Simulation summary

Calculations on BaSrZn2SiGa (P3m1) with GGA-PBEsol yield an incompressibility of 45 GPa.